Simulation summary

When Zn substitution for Ni at the (011) TB in MnP-type NiSi (optimal segregation site, A = 0.66 nm² per solute atom) is calculated with r²SCAN, the shortest Zn-Si distance from the solute is 2.45 Å, the shortest Zn-Ni distance from the solute is 2.54 Å, the Zn solute charge from Bader analysis is 0.22 e and the atomic volume of the Zn solute (Voronoi) is 13.3 Å3. When Zn on the Co site at the CSL interface between Si-terminated CoSi2(111) and β-Si3N4(0001) (most stable site, solute coverage 1 atom per 0.49 nm², 4:1 coincidence cell, 0° rotation, Si3N4 strained -1.2% and -1.2%) is calculated with r²SCAN (remark: an idealized interface, with no sites tried inside the Si3N4), the shortest Zn-Si distance from the solute is 2.42 Å, the Zn solute charge from Bader analysis is -0.12 e and the atomic volume of the Zn solute (Voronoi) is 14.6 Å3.